Calculated properties

| formula | space group | method | result |
|---|---|---|---|
| ScNi$_{4}$Al$_{8}$ | I4/mmm | DFT-r2SCAN | mean Bader charge (Sc) 1.50 e; mean Bader charge (Ni) -2.48 e; mean Bader charge (Al) 1.05 e |
| ScPd6Pt | P4/mmm | DFT-r2SCAN | mean Bader charge (Sc) 1.67 e; mean Bader charge (Pd) -0.23 e; mean Bader charge (Pt) -0.28 e |
| Y$_{2}$NiCuC | P4/mmm | DFT-r2SCAN | mean Bader charge (Y) 1.66 e; mean Bader charge (Ni) -0.34 e; mean Bader charge (Cu) -1.35 e; mean Bader charge (C) -1.63 e |
| ordered Sc$_{2}$In$_{0.5}$Ga$_{0.5}$C | P$\bar{6}$m2 | DFT-r2SCAN | mean Bader charge (Sc) 1.64 e; mean Bader charge (In) -0.98 e; mean Bader charge (Ga) -1.15 e; mean Bader charge (C) -2.23 e |